CH₃N(CH₃)CH₂CH₂NCH₃ adsorbed on the Al-terminated NiAl(100) surface / rev-vdW-DF2 / nearest-neighbour N_ads–Al_surf distance: 2.07 Å / r_max(C–N), adsorbate-internal bonds: 1.50 Å / intramolecular C–C bond length of the adsorbed species: 1.53 Å